| compound | space group | case | functional | remark | result |
|---|---|---|---|---|---|
| β-gallium oxide | C2/m | Vac_Ga-Mg_Ga associate, Ga sites: CN = 4 to O, d_avg = 1.84 Å, and CN = 6 to O, d_avg = 2.00 Å, M = 2 μB (q = -2), 1 μB (q = -3), metastable at q = -2 | HISS | the pair isn't bound at some charges; an unsure charge correction; its two charges lie on unlike sites; from an extrapolated curve; such barriers missed their lab check, and real ones can be far lower | classical barrier to electron trapping by the defect in charge state -2, from configuration-coordinate curves 0.25 eV |
| IGZO | P2/m | Vac_In-Si_Ga associate, ordered-cation cell, In site, coordination number 6 (O), d_avg = 2.19 Å, M = 2 μB (q = 0), M = 1 μB (q = -1) | HISS | one charge is never the lowest (negative U); the same atoms are lower as another defect; from an extrapolated curve; such barriers missed their lab check, and real ones can be far lower | classical barrier to electron trapping by the defect in charge state 0, from configuration-coordinate curves 0.21 eV; classical h⁺ capture barrier (CCD curve crossing, q_initial = -1) 0.03 eV |
| monoclinic HfO2 | P21/c | N on O's site next to Ta on Hf's site, on the O site with 3 Hf neighbours at a mean 2.08 Å, net spin 0 μB at charge +2 and 1 μB at charge +1 | r2SCAN | one charge is never the lowest (negative U); the carrier changes its orbital on the way; one vibration describes it poorly; the host also self-traps holes; such barriers missed their lab check, and real ones can be far lower | classical h⁺ capture barrier (CCD curve crossing, q_initial = +1) 0.68 eV |
| diamond cubic Si | Fd-3m | Au on Si's site next to C on Si's site, net spin 0 μB at charge +1 and 1 μB at charge 0 | r2SCAN | from an extrapolated curve; such barriers missed their lab check, and real ones can be far lower | classical barrier to electron trapping by the defect in charge state +1, from configuration-coordinate curves 2.12 eV; Eb (Marcus), electron capture, q = +1 1.50 eV; non-radiative hole-capture barrier by Marcus theory, starting from charge state 0 0.01 eV |
| 4H-SiC | P63mc | C on Si's site next to interstitial F, on the hexagonal site of Si, net spin 1 μB at charge 0 and 0 μB at charge -1, in a metastable form at charge -1 | DD-r2SCAN | one charge is never the lowest (negative U); the pair isn't bound at some charges; such barriers missed their lab check, and real ones can be far lower | classical barrier to electron trapping by the defect in charge state 0, from configuration-coordinate curves 0.01 eV; Eb (Marcus), electron capture, q = 0 0.05 eV; non-radiative hole-capture barrier by Marcus theory, starting from charge state -1 1.53 eV |
| gallium nitride | - | N_i-As_N associate, net spin moment: 1 μB for charge 0, 0 μB for charge -1 | r2SCAN | the pair isn't bound at some charges; from an extrapolated curve; such barriers missed their lab check, and real ones can be far lower | classical h⁺ capture barrier (CCD curve crossing, q_initial = -1) 1.66 eV |
| theta-alumina | - | Hf_Al center, at the Al site with 6 O neighbors (average distance 1.93 Å), spin moment 0 μB in the +1 charge state and 1 μB in the 0 charge state | HSE06 | such barriers missed their lab check, and real ones can be far lower | classical h⁺ capture barrier (CCD curve crossing, q_initial = 0) 2.40 eV |
| α-quartz silica | P3221 | P_Si-B_Si associate, total spin moment of 0 μB in the 0 charge state and 1 μB in the -1 charge state, with a metastable structure in the 0 charge state | r2SCAN | one charge is never the lowest (negative U); from an extrapolated curve; such barriers missed their lab check, and real ones can be far lower | classical barrier to electron trapping by the defect in charge state 0, from configuration-coordinate curves 0.91 eV; Eb (Marcus), electron capture, q = 0 0.82 eV; non-radiative hole-capture barrier by Marcus theory, starting from charge state -1 0.61 eV |
| aluminum nitride | - | vanadium at the Al position, net spin moment: 0 μB for charge +2, 1 μB for charge +1 | HSE06 | such barriers missed their lab check, and real ones can be far lower | classical h⁺ capture barrier (CCD curve crossing, q_initial = +1) 0.11 eV; non-radiative hole-capture barrier by Marcus theory, starting from charge state +1 0.09 eV |
| MgO | Fm-3m | Tc on Mg's site, net spin 2 μB at charge +1 and 1 μB at charge 0 | r2SCAN | the carrier changes its orbital on the way; from an extrapolated curve; such barriers missed their lab check, and real ones can be far lower | classical barrier to electron trapping by the defect in charge state +1, from configuration-coordinate curves 0.26 eV; classical h⁺ capture barrier (CCD curve crossing, q_initial = 0) 1.10 eV |
| β-silicon nitride | P63/m | H_i-O_N associate, at the N site with 3 Si neighbors (average distance 1.73 Å), spin moment 0 μB in the +2 charge state and 1 μB in the +1 charge state | HSE06 | one charge is never the lowest (negative U); the pair isn't bound at some charges; the carrier changes its orbital on the way; from an extrapolated curve; such barriers missed their lab check, and real ones can be far lower | classical barrier to electron trapping by the defect in charge state +2, from configuration-coordinate curves 0.01 eV; Eb (Marcus), electron capture, q = +2 0.01 eV; non-radiative hole-capture barrier by Marcus theory, starting from charge state +1 0.54 eV |
| monoclinic ZrO2 | P21/c | vanadium (V, which isn't a vacancy) on Zr's site, net spin 0 μB at charge +1 and 1 μB at charge 0 | HISS | the host also self-traps holes; such barriers missed their lab check, and real ones can be far lower | classical h⁺ capture barrier (CCD curve crossing, q_initial = 0) 0.13 eV; non-radiative hole-capture barrier by Marcus theory, starting from charge state 0 0.06 eV |
| bixbyite In2O3 | Ia-3 | Ir on In's site, on the In site with 6 O neighbours at a mean 2.18 Å, net spin 3 μB at charge +3 and 2 μB at charge +2 | DD-r2SCAN | from an extrapolated curve; such barriers missed their lab check, and real ones can be far lower | classical barrier to electron trapping by the defect in charge state +3, from configuration-coordinate curves 1.78 eV |
| zircon (ZrSiO4) | - | Vac_Si center, total spin moment of 0 μB in the -2 charge state and 1 μB in the -3 charge state, with a metastable structure in the -3 charge state | r2SCAN | one charge is never the lowest (negative U); such barriers missed their lab check, and real ones can be far lower | classical barrier to electron trapping by the defect in charge state -2, from configuration-coordinate curves 0.07 eV; Eb (Marcus), electron capture, q = -2 0.07 eV |